shorted MIM capacitor with a wurtzite AlN(0001) dielectric and Pt(111) electrodes, 8 cation planes thick, fcc Pt strained to fit the film, abrupt single-domain model, with 1/3 H added for each outermost cation at its top interface, polarized toward the top interface | RPBE on r2SCAN+rVV10 geometries (remark: not checked against measurements; an electrode reconstructed; an electrode reconstructed in the reference capacitor; includes any change in the interface's reconstruction) | energy change from the stoichiometric interface (relative to H2 at 0 K, uncorrected) 0.47 eV per H added
metal-ferroelectric-metal stack of (111)-oriented Pca2_1 Hf<sub>0.5</sub>Zr<sub>0.5</sub>O<sub>2</sub> and Ir(111) electrodes at zero bias, 6 cation planes thick, ordered alloy, fcc Ir strained to fit the film, abrupt single-domain model, polarization counted from cubic fluorite, with 1/2 H added for each outermost cation at its top interface, polarized away from the top interface | PBEsol on r2SCAN+rVV10 geometries (remark: not checked against measurements; includes any change in the interface's reconstruction) | energy change from the stoichiometric interface (relative to H2 at 0 K, uncorrected) -0.43 eV per H added